DFT results

Formula; Symmetry; Theory; Average volume per atom [Å^3/atom]
Ra2Zr6N9; P-31m; r²SCAN; 15
orthorhombic Ge3PtRh2; Pnma; r²SCAN; 16
Pt14AlGe; P4/mmm; r²SCAN; 15
monoclinic Ag3BiCu3O8; C2/m; r²SCAN; 15